With DFT (r2SCAN), we obtain for Mg substituting for Zn in LaPt4Zn (Cmmm) (1 in every 6 substituted) a unit-cell edge length a of 5.540 Å, a length of lattice vector b of 8.959 Å, a lattice constant c of 4.443 Å, a mean dopant-site bond length (CN = 8) of 2.679 Å and a change in cell volume per atom of 0.499 %. Calculations on ordered BaMg1.5Zn0.5 (R-3m) with r2SCAN+SOC yield an electronic density of states near the Fermi level (within about 0.4 eV) of 0.883 states/eV per atom. With MS0, we obtain for Fr3KBr2Cl2 (Cmmm) a mean atomic volume of 45.0 Å^3/atom. Calculations on the (001) facet of TaRhP (Pnma) (film thickness 3.6 Å) with r2SCAN+D3(BJ)-ATM yield a surface energy per unit area of 2.50 J m⁻².